First-principles data

formula; symmetry; system; theory; remark; result
Ag5Mg5Ba2; Pmmm; -; WC; -; energy of formation -0.25 eV per atom
V2MgCl6; C2/m; 2D form, layer count 1; HSE06+D3(BJ); not the ground state; ionization potential 6.43 eV
layered RhLiO2; R-3m; magnesium substitutional on lithium (Mg_Li), substitution level 1/13; PET-OMat-S (machine-learned potential); -; substitution energy -0.44 eV
laitakarite (Bi4Se3); R-3m; chromium substitutional on bismuth (Cr_Bi) (6-fold site), substitution level 1/16; optPBE-vdW; doubtful: the moment doesn't fit the electron count, so bands are partly filled on this k-mesh; "net spin moment of the cell 3.439 μB; largest spin moment on one atom 3.246 μB"
Ba2GeTe4; P21/m; -; GAM; -; hole mass (harmonic mean over directions) 0.417 m_e
Bi7In8P; Imm2; -; r²SCAN; -; energy of formation -0.02 eV per atom
Zn3ScMg; P21/m; neutral zinc vacancy (V_Zn) (3-fold site), pure-element reservoirs, 40-atom supercell; HSE06; doubtful: it includes the strain energy of another functional's geometry; defect formation energy 1.74 eV
AlCuZr (10-10); P-62m; 17.0 Å thin film; HSEsol; -; work function 3.53 eV
Zr2Ti2GeSi; P4mm; neutral Ar interstitial, 24-atom cell, from the pure elements; HSE06; doubtful: it includes the strain energy of another functional's geometry; defect formation energy 7.30 eV
ZrGeO4; C2/c; sodium substitutional on zirconium (Na_Zr), substitution level 1/4; HSE06; -; "calculated widest gap near the Fermi level 2.880 eV; calculated gap between filled and empty levels 0.159 eV; net spin moment of the cell 3 μB; largest spin moment on one atom 0.599 μB"
CuAg2SiS4; I-4; antimony substitutional on copper (Sb_Cu), substitution level 1/4; LDA; doubtful: it includes the strain energy of another functional's geometry; substitution energy 0.57 eV
CuPdZrMg; F-43m; -; HSE06; -; "density of states within about 0.2 eV of the Fermi level 0.689 states/eV per atom; mean Fermi velocity 4.596 10⁵ m/s"
YSc3Al4N8; Cm; P substituting for N (site 5 of 8), 12.5% P; HSE06; -; "mean distance from the doped site to its 6 nearest neighbours 2.847 Å; change in volume per atom 28.06 %"
La5PSe4 (110); I4/mmm; 9.0 Å thin film; MS1; -; work function 2.31 eV
Cu4NiIr (101); P4/mmm; 10.1 Å thin film; HSE03; -; calculated band gap 0.00 eV
Y8Sb3Te4S; R-3m; manganese substitutional on antimony (Mn_Sb), substitution level 1/6; HISS; -; density of states within about 0.4 eV of the Fermi level 0.320 states/eV per atom
Cu3NiLa2Si4; P-4m2; iron substitutional on copper (Fe_Cu) (site 1 of 3), substitution level 1/9; HISS; -; "density of states within about 0.4 eV of the Fermi level 0.265 states/eV per atom; spin polarisation near the Fermi level -1.98 %; net spin moment of the cell 2.531 μB; largest spin moment on one atom 2.658 μB"
BiAgBa; P4/nmm; -; LDA; -; calculated band gap 0.00 eV
SnGe4Se2Te3 (11-20); R3m; 6.2 Å thin film; PBEsol; doubtful: the cell's symmetry or starting geometry may have kept it from a lower structure; calculated smallest direct gap 0.564 eV
Ga2CuSc (001); Cmcm; 9.5 Å thin film; PBEsol; -; work function 4.29 eV
Al7Ag (11-20); R-3m; 5.7 Å thin film; r²SCAN; doubtful; density of states within about 0.2 eV of the Fermi level 0.416 states/eV per atom
LaGe (100); Cmcm; 9.1 Å thin film; HSE06; doubtful: it includes the strain energy of another functional's geometry; surface energy 1.30 J/m²
AgAuP2O4; Pm; -; OFR2; doubtful: it includes the strain energy of another functional's geometry; energy of formation -1.08 eV per atom
ZnSnS2; Cm; 2D form, N = 2 layers; HSE06+D3; -; "mean distance to the nearest neighbour 2.404 Å; height between the outermost atoms 7.867 Å; mean spacing of the layers 4.899 Å"